DFT results

Task: estimate the r2SCAN+rVV10 result for ZnMe2 adsorbed on bare Cu(111) (coverage 1.14 per nm², reacted: split into ZnCH3 (on Cu) and CH3 (on Cu), 1 Zn-C bond opened).
Answer: ΔE_c,nl on adsorption (nonlocal dispersion term) -0.38 eV

Task: estimate the r2SCAN+rVV10 result for OH adsorbed on bare wurtzite ZnO(10-10) (coverage 0.75 per nm², intact) (remark: a self-trapped state could be lower; the gap nearly closes, so it's sensitive to the cell and method).
Answer: ΔE_c,nl on adsorption (nonlocal dispersion term) -0.09 eV, zero-point energy change upon adsorption (ΔZPE) 0.14 eV and ω_max of the adsorbate (harmonic) 3831 1/cm

Q: What does r2SCAN+rVV10 give for XeF2 adsorbed on TiN(111) terminated by a NH monolayer that continues the N sublattice (coverage 1.08 per nm², reacted: split into Xe (unbound) and 2 × F (on Ti), 2 Xe-F bonds opened) (remark: an idealized termination)?
A: The ΔE_c,nl on adsorption (nonlocal dispersion term) is -0.10 eV.

Q: What does r2SCAN+rVV10 give for SiH2Cl2/Ta(110), clean surface (coverage 0.81 per nm², reacted: split into SiH (on Ta), H (on Ta) and 2 × Cl (on Ta), 1 Si-H and 2 Si-Cl bonds opened)?
A: The ΔE_c,nl on adsorption (nonlocal dispersion term) is -0.53 eV.